According to transition-state theory on optB88-vdW//r²SCAN+rVV10, the reaction O-H* + Ru(EtCp)(NC4H4) → O-Ru(EtCp)* + pyrrole (Ru(EtCp)(NC4H4) = (ethylcyclopentadienyl)(pyrrolyl)ruthenium) at a full inhibitor layer of bis(dimethylamino)dimethylsilane (bound by SiMe2(NMe2)2 + H* → SiC4H12N* + C2H7N; 2.1 per nm²), less one molecule per cell, on amorphous SiO2 with 4.1 OH/nm² (lateral cell area 1.45 nm², under 10 Pa of gas) (remark: not checked against measurements; no saddle was found; one patch of a glass that a learned potential made; the products lie above the transition state; the reference layer relaxed to a lower form; the slab has a lower form; with estimated vibrations) has a log10 of the net rate per site in s⁻¹ at 150 °C, ignoring competing reactions of -7.3, a log10 of the net rate per site in s⁻¹ at 250 °C, ignoring competing reactions of -4.2 and a log10 of the net rate per site in s⁻¹ at 350 °C, ignoring competing reactions of -3.0.